Simulation summary

When Y6Rh2Al5SnGe4 [Amm2] is calculated with SevenNet-l3i5 (machine-learned potential), the arithmetic mean of the Voigt and Reuss shear moduli is 37.57 GPa, the Young's modulus (Voigt–Reuss–Hill average) is 99.39 GPa, the isotropic Poisson ratio (VRH) is 0.323, the v_L (polycrystal) is 4.941 km/s, the polycrystalline transverse sound velocity is 2.528 km/s and the Θ_D (elastic) is 309.9 K.
When W2Co4CuNi [P4/nmm] is calculated with r2SCAN meta-GGA, the DOS within ~0.4 eV of E_F is 0.823 states/eV per atom.
We ran PBEsol+DMFT on Pd3CoPtNi7 [Pmm2] (in the unit cell of Fe3CoPtNi7) and found that its maximum long-time d-shell magnetic moment in the paramagnetic phase is 1.499 μB, its maximum instantaneous local moment of a d shell is 1.842 μB and its QP mass enhancement is 2.623.
We ran r2SCAN meta-GGA on NaBiPb2O6 [C2/m] and found that its enthalpy of formation is -1.1 eV per atom.
We ran TASK on CsTlIn2ICl3 [Cm] (remark: doubtful) and found that its hole effective mass (harmonic mean over directions) is 1.262 m_e.
When ordered KTa0.5Nb0.5O3 [Cm] (uniaxially strained by +2% along [001], zero transverse strain) is calculated with GGA-PBEsol, the electron effective mass is 0.60 m_e.
When β-UCdO4 (uniaxially strained by +2.4% along [001]) is calculated with SCAN, the strain-induced change in total energy is 6.474 meV/atom and the uniaxial normal stress (compression negative) is 6.342 GPa.
We ran WC on ordered Mg0.4Cd0.4Zn0.2Te [Cm] and found that its theoretical band gap E_g is 1.3 eV.